DFT results

- Bi at the bcc Mo Σ17 (530)[001] symmetric tilt grain boundary, one solute atom per 0.87 nm²: DFT (r2SCAN) (remark: not checked against measurements) segregation energy to the free surface, referenced to a substitutional solute in bulk Mo, without solute migration to another surface site after cleavage (negative favours segregation) -3.71 eV